Calculations on the AlH(CH3)2Cl + NiCl → AlH(CH3)Cl + Ni(CH3)Cl reaction with all species adsorbed on Al-terminated Ni2Al3(10-11) with RPBE//rev-vdW-DF2 (remark: this method puts whole depositions too far uphill) yield a reaction energy (each species adsorbed separately) of -0.13 eV.

With HSE, we obtain for Li at an interstitial site in monoclinic ordered Sc0.125Al0.875N (space group Cm, monoclinic) (an ordered alloy) a distance from the Li atom to its nearest neighbour, N (charge +1) of 1.88 Å and a distance from the Li atom to its nearest neighbour, N (charge 0) of 1.82 Å.

With PBEsol on r²SCAN geometries, we obtain for In on N's site in TiN (space group Fm-3m) (remark: not checked against measurements) a solution energy (against bulk In and N2) of 11.10 eV.

With rev-vdW-DF2, we obtain for H2O2 on CH2CHCH2-precovered Rh(111) (3.0 CH2CHCH2/nm²) (1.01 nm² cell) a shortest bond from adsorbate O to surface Rh of 2.31 Å, a longest O-H bond length within the adsorbate of 1.01 Å and a O-O bond length within the adsorbate of 1.48 Å.

With PBEsol + Kubo-Greenwood, we obtain for randomly distributed Ga_Al substitutional defects in cubic aluminum (Al) (space group Fm-3m, cubic) (5.8 per 100 lattice sites, atoms at rest, averaged over directions) (remark: the extrapolation to zero broadening is over 20% unsure) a residual resistivity of 1.1 μΩ cm and a residual resistivity per defect concentration of 0.19 μΩ cm per % of sites.

Calculations on an F atom (in C5HF6O2; bonded to C; one of 6 alike) of reacted hexafluoroacetylacetone (enol) (split into C5HF6O2 (on Zr) and H (on O)) on bare monoclinic ZrO2(-111) (coverage 0.75 per nm²) with PBEsol ΔSCF on r²SCAN+rVV10 geometries (remark: not checked against measurements; other products may be lower) yield a core-level F 1s binding-energy shift (relative to F bonded to C in gaseous Hhfac, a mean over 6 such atoms) of -1.28 eV.

Calculations on gaseous CoCp(PF3)⁺ (quartet, cation of: (cyclopentadienyl)(trifluorophosphine)cobalt) with ωB97X-D3(BJ) (remark: a ground state's spin is unsure) yield a shortest Co-C distance (center to ligand) of 2.115 Å, a longest Co-C distance (center to ligand) of 2.239 Å, a Co-P distance of 2.308 Å and a Cp-Co-P angle of 137 degrees.

With HSE, we obtain for a Li–Zn defect pair (Li_Zn–Zn_Ga) in monoclinic IGZO (InGaZnO4) (space group P2/m, monoclinic) (Ga and Zn ordered in rows, charge +1, spin 3/2, about C1 symmetry, nucleus: O with 1 Ga at 1.91 Å, 1 Li at 1.97 Å and 1 Zn at 2.03 Å, with the most spin) a net p spin on the atom (in its PAW sphere) of 0.674 electrons.